amorphous oxide of Ga and Zn in the atomic ratio 1:1, Zn atom (bonded to 4 O; 3.97 Å from the defect) at an O vacancy holding two H (charge +2; as one H on metal and a hydroxyl; the missing O was bonded to 2 Ga and 1 Zn; nearest metals Zn at 1.7 Å, Ga at 1.8 Å, Ga at 3.0 Å, Ga at 3.1 Å and Ga at 3.6 Å) / DFT-r2SCAN (remark: not checked against measurements; a learned potential made the glass; includes a lasting rearrangement of the glass; without the cell's charged background, about 0.2 eV higher per unit of positive charge; with the core hole its sign may differ) / initial-state Zn 1s binding-energy shift (relative to its element's mean in the defect-free film) 0.03 eV / initial-state Zn 1s binding-energy shift (relative to the same atom without the defect) 0.27 eV
polar orthorhombic HfO2 with Ce substituting for 12.5% of the cations, epitaxially strained to the (001) plane of the polar phase at +2% biaxial strain, in its own lowest-energy orientation, single Hf28Ce4O64 SQS / HSE06 on r²SCAN+rVV10 geometries (remark: not checked against measurements) / energy relative to the polar Pca21 film -11.5 meV per formula unit